Task: estimate the r2SCAN + SOC result for C$_{14}$H$_{15}$NO$_{6}$ in No. 2.
Answer: band gap E$_{g}$ including spin-orbit coupling (r2SCAN) 2.58 eV

Q: What does r2SCAN+rVV10 give for Zn$_{2}$SnSe$_{4}$ in No. 111?
A: The distance to the convex hull is 30 meV per atom, the cohesive energy per atom is 3.15 eV atom⁻¹, the D$_{calc}$ is 5.36 g/cc and the formation energy with SOC is -0.631 eV atom⁻¹.

Task: estimate the r²SCAN result for Th2Ni2Te in C2/m.
Answer: E$_{f}$ -0.81 eV atom⁻¹

Q: What does r²SCAN give for Ca$_{2}$LaS$_{3}$ in No. 71?
A: The modulus of rigidity is 42.8 GPa, the tensile modulus is 106 GPa, the ν is 0.24, the D$_{calc}$ is 3.65 g/cc, the bulk modulus −V(∂P/∂V) is 68.2 GPa and the Ranganathan–Ostoja-Starzewski anisotropy index is 0.74.

Task: estimate the r²SCAN result for YRhAgAu in No. 47.
Answer: interband imaginary permittivity ε″ at 3 eV 18 and interband imaginary permittivity ε″ at 5 eV 4.7

Q: What does r2SCAN+U give for Ni$_{2}$O(BO$_{3}$) in No. 62?
A: The mean Bader atomic volume of nickel is 8.2 Å^3, the mean Bader atomic volume of boron is 1.5 Å^3 and the mean Bader atomic volume of oxygen is 11.4 Å^3.

Task: estimate the r²SCAN result for La2ZnPdO6 in P21/c.
Answer: average net Bader charge per La atom 2.17 e, average net Bader charge per Zn atom 1.40 e, average net Bader charge per Pd atom 1.42 e and average net Bader charge per O atom -1.19 e

Q: What does r²SCAN give for Ti$_{4}$Ni$_{2}$In$_{5}$ in No. 10?
A: The average net Bader charge per Ti atom is 1.20 e, the average net Bader charge per Ni atom is -1.23 e and the average net Bader charge per In atom is -0.47 e.

Q: What does r²SCAN give for VSbO4 in I41md?
A: The average electron effective mass is 0.38 m_e.

Q: What does r2SCAN+rVV10 give for KTlHgSe2 in Pccm?
A: The m$_{h}$* (∥ b) is 0.70 m_e, the hole effective mass along the a axis is 1.1 m_e and the effective hole mass along the crystallographic c axis is 1.9 m_e.

Task: estimate the r²SCAN result for the 99Ru Mössbauer spectrum of Ta4Ru5Ga in P4/mmm.
Answer: site-averaged isomer shift δ$_{IS}$ (rel. to Ru metal) -0.12 mm/s

Task: estimate the r²SCAN result for ScMgAu$_{2}$ in No. 225.
Answer: real part of the dielectric function at 633 nm -6.7 and absorptive part ε$_{2}$ of the complex permittivity for 633 nm light 5.5

Task: estimate the r²SCAN result for Sr2Au15Sb2 in R-3m.
Answer: real part of the dielectric function at 633 nm -9.1 and absorptive part ε$_{2}$ of the complex permittivity for 633 nm light 15

Q: What does r²SCAN give for Sr$_{2}$MgAg$_{4}$Al$_{3}$ in No. 115?
A: The E$_{f}$ is -0.24 eV atom⁻¹.

Q: What does r2SCAN+U give for KCdPuBr6 in P-31c?
A: The average volume per atom is 36.8 Å³ per atom.

Q: What does r²SCAN give for Ag$_{9}$Au$_{2}$Sb in No. 123?
A: The average volume per atom is 18.0 Å³ per atom.

Task: estimate the r²SCAN result for SrRhPdGe$_{2}$ in No. 129.
Answer: K$_{0}$ 102 GPa

Task: estimate the r2SCAN+rVV10 shifted to the HSE06 gap result for C$_{9}$H$_{12}$N$_{2}$O$_{3}$S in No. 2.
Answer: n (λ = 589 nm, E at 43° to b) 1.56, refractive index n at 36° from [100] (λ = 589 nm) 1.78 and principal refractive index at 589 nm (axis nearly normal to the ab plane) 2.03

Q: What does r²SCAN give for Ba$_{4}$LaMg$_{5}$ in No. 123?
A: The plasma frequency ω$_{p}$ is 3.10 eV, the v$_{F}$,rms is 4.36 ×10⁵ m/s, the resistivity–mean free path product (ρλ) is 23.1 ×10⁻¹⁶ Ω m², the lowest free-carrier plasma energy is 2.66 eV, the largest principal plasma frequency is 3.30 eV and the ρ × λ (best axis) is 20.6 ×10⁻¹⁶ Ω m².

Q: What does r²SCAN give for Tm6ReO12 in R-3?
A: The Weiss temperature neglecting the 4f magnetic moments is -0.32 K.

Task: estimate the r²SCAN result for CaAu$_{4}$Zn$_{2}$ in No. 139.
Answer: lightness in the CIE L*a*b* color space 87, a* coordinate in CIELAB color space 0.00, b* value 4 and C* 4

Q: What does r²SCAN give for ZrAgAuIn in No. 216?
A: The Zr 4d contribution to N(E$_{F}$) in states per eV per Zr atom is 0.87, the Ag 4d contribution to N(E$_{F}$) in states per eV per Ag atom is 0.032, the Au 5d contribution to N(E$_{F}$) in states per eV per Au atom is 0.10, the In 5s contribution to N(E$_{F}$) in states per eV per In atom is 0.016 and the In 5p contribution to N(E$_{F}$) in states per eV per In atom is 0.22.

Task: estimate the r²SCAN result for UPd3Rb2S6 in Fmmm.
Answer: average net Bader charge per Rb atom 0.85 e, average net Bader charge per Pd atom 0.28 e, average net Bader charge per U atom 2.08 e and average net Bader charge per S atom -0.77 e

Task: estimate the r2SCAN+rVV10 result for Sr$_{7}$SnP$_{6}$ in No. 72.
Answer: stiffness coefficient c$_{11}$ 82.1 GPa, stiffness coefficient c$_{12}$ 30.0 GPa, stiffness coefficient c$_{13}$ 25.9 GPa, stiffness coefficient c$_{22}$ 68.7 GPa, stiffness coefficient c$_{23}$ 30.7 GPa and stiffness coefficient c$_{33}$ 56.5 GPa

Task: estimate the r2SCAN+U+rVV10 result for HgNi$_{5}$Br$_{12}$ in No. 12.
Answer: average volume per atom 24.6 Å³ per atom

Task: estimate the r2SCAN+rVV10 result for K$_{2}$AgNbTe$_{4}$ in No. 70.
Answer: mean Bader atomic volume of potassium 23.9 Å^3, mean Bader atomic volume of silver 24.3 Å^3, mean Bader atomic volume of niobium 17.8 Å^3 and mean Bader atomic volume of tellurium 48.8 Å^3

Task: estimate the r2SCAN+rVV10 shifted to the HSE06 gap result for C10H4Br4N2 in Cc.
Answer: refractive index n at 15° from [100] (λ = 589 nm) 1.75, refractive index n$_{b}$ at 589 nm 2.00 and refractive index (589 nm, 42° from c) 2.08

Task: estimate the r²SCAN result for KPt(PO$_{4}$)$_{2}$ in No. 147.
Answer: E$_{f}$ -1.78 eV atom⁻¹

Task: estimate the r2SCAN+rVV10 result for CuAuAl$_{2}$Te$_{4}$ in No. 31.
Answer: average net Bader charge per Cu atom 0.22 e, average net Bader charge per Au atom -0.25 e, average net Bader charge per Al atom 1.97 e and average net Bader charge per Te atom -0.98 e

Task: estimate the r2SCAN+rVV10 shifted to the HSE06 gap result for C$_{6}$H$_{5}$N$_{3}$O$_{4}$ in No. 2.
Answer: refractive index n at 20° from [100] (λ = 589 nm) 1.52, refractive index (589 nm, 12° from c) 2.14 and n (λ = 589 nm, E at 16° to b) 2.40

Q: What does r²SCAN give for Na2CaP2O7 in P-1?
A: The stiffness coefficient c$_{45}$ is -0.6 GPa, the stiffness coefficient c$_{46}$ is 5.1 GPa and the stiffness coefficient c$_{56}$ is -8.1 GPa.

Task: estimate the r²SCAN result for BaCuPd2F8 in P-1.
Answer: m$_{e}$*[010] 26 m_e